First-principles data

[DFT-PBE] Au(0 0 1) surface, 6.2 Å slab: work function Φ = 5.16 eV [expt.: work function = 5.47 eV (fcc, single crystal, (001) face)]
[DFT-PBE] LiAg(10-10) surface in #194, 7.6 Å slab: work function Φ = 3.40 eV
[DFT (LDA)] NbWS2Te2 in #8, 2D sheet, 2 ML (remark: doubtful): work function Φ = 5.09 eV
[DFT-r2SCAN] Co2NiSi6(11-20) surface in #164, 5.6 Å slab: work function Φ = 4.92 eV
[AM05] Ni3Fe, (111) film, about 8 Å thick: work function Φ = 4.79 eV
[DFT-PBE] ZrTiGeSi3(1 0 0) surface in #5, 4.4 Å slab: work function Φ = 4.02 eV
[DFT-PBE] CuCrS2 in R3m, (11-20) surface, 5.2 Å film: work function Φ = 4.82 eV
[DFT (LDA)] CoNiGe2(0 1 0) surface in #26, 6.0 Å slab: work function Φ = 4.44 eV